We ran DFT (r2SCAN) on Mn4 Mo1 V3 (Pmmm) and found that its reflectance (450 nm) is 50 %, its reflectance (550 nm) is 48 %, its reflectance (633 nm) is 48 % and its reflectance (650 nm) is 48 %.
When Co2 Ta1 Ti1 (Fm-3m) is calculated with DFT (r2SCAN), the states at Fermi level with spin-orbit coupling is 0.88 per eV per atom and the cohesive energy with spin-orbit coupling is 5.65 eV/atom.
When Co1 Fe1 Ni1 (I4mm) is calculated with DFT (r2SCAN), the calculated band gap is 0.00 eV.
When CeAmCl6 (P-6) is calculated with r2SCAN+U, the magnetisation is 0.39 T.
When Ho1 Rb3 S6 Tm2 (C2/m) is calculated with r2SCAN+rVV10, the hole mass (along b) is 0.63 m_e, the hole mass (along a) is 0.63 m_e and the hole mass (normal to the ab plane) is 4.7 m_e.
When Gd2 In1 Ni2 (Cmmm) is calculated with DFT (r2SCAN), the plasma frequency is 3.75 eV, the rms Fermi velocity is 4.35 ×10⁵ m/s, the resistivity times mean free path is 16.4 ×10⁻¹⁶ Ω m², the lowest plasma frequency is 2.65 eV, the highest plasma frequency is 4.42 eV and the resistivity times mean free path along best axis is 11.9 ×10⁻¹⁶ Ω m².
When Mn1 O6 Pr2 Zn1 (C2/m) is calculated with r2SCAN+U, the electron mass (at 9° from [10−1]) is 1.1 m_e, the electron mass (at 26° from [101]) is 1.2 m_e and the electron mass (along b) is 1.3 m_e.
When K3Tm3US8 (R-3m) is calculated with r2SCAN+rVV10, the hole mass (in the ab plane) is 16 m_e.